First-principles data

diamond-cubic Ge [Fd-3m], (111) surface, 10.0 Å film, hydrogen-capped by SevenNet-l3i5 (machine-learned potential) => surface energy referenced to the bulk and molecular H₂ 0.348 J m-2
diamond cubic Si [Fd-3m], (001) surface, 5.4 Å film, hydrogen-capped by DFT-r2SCAN (remark: doubtful: it includes the strain energy of another functional's geometry) => surface energy referenced to the bulk and molecular H₂ 0.520 J m-2